Simulation summary

At the ωB97X-D3(BJ) level, gaseous N2O⁺ (doublet, cation of: nitrous oxide) shows a zero-point energy of 0.252 eV.
At the ωB97X-D3(BJ) level, gaseous Zn(GeH3)Cl⁻ (doublet, anion of: chloro(germyl)zinc) shows a zero-point energy of 0.617 eV, a lowest normal-mode frequency (harmonic) of 33 cm^-1 and a maximum harmonic wavenumber ν̃_max of 2020 cm^-1.
At the ωB97X-D3(BJ) level, gaseous SiH3Br⁺ (doublet, cation of: bromosilane) shows a zero-point energy of 0.671 eV, a lowest normal-mode frequency (harmonic) of 250 cm^-1 and a maximum harmonic wavenumber ν̃_max of 2356 cm^-1.
According to ωB97X-D3(BJ), gaseous V(NH2)⁻ (quartet, anion of: amidovanadium) has a zero-point energy of 0.622 eV.
At the ωB97X-D3(BJ) level, gaseous Mo(O)MeCl⁻ (doublet, anion of: chloro(methyl)oxomolybdenum) shows a zero-point energy of 1.031 eV, a lowest normal-mode frequency (harmonic) of 29 cm^-1 and a maximum harmonic wavenumber ν̃_max of 3085 cm^-1.
At the ωB97X-D3(BJ) level, gaseous RuO3F⁻ (triplet, anion of: fluorotrioxoruthenium) shows a zero-point energy of 0.275 eV, a lowest normal-mode frequency (harmonic) of 119 cm^-1 and a maximum harmonic wavenumber ν̃_max of 954 cm^-1.
At the ωB97X-D3(BJ) level, gaseous Ta(NEt)Br3⁻ (doublet, anion of: tribromo(ethylimido)tantalum) shows a zero-point energy of 1.983 eV.
According to ωB97X-D3(BJ), gaseous BMe3(NMe3)⁺ (doublet, cation of: trimethyl(trimethylamine)boron) has a zero-point energy of 6.529 eV.